Computed values

Ba3Pb2 (space group #96) by HSE -> calculated E_g (direct) 0.890 eV
Ba2SnTiO6 (space group Amm2), +1% biaxial strain in the (001) plane, other dimensions held by GGA-PBEsol -> calculated E_g (direct) 2.450 eV
Hf3TiO8 (space group I-42m), at 16 GPa by GGA-PBEsol -> calculated E_g (direct) 3.602 eV
Cs3ZnCl5 (space group #140) by HSE06@PBE -> calculated E_g (direct) 5.858 eV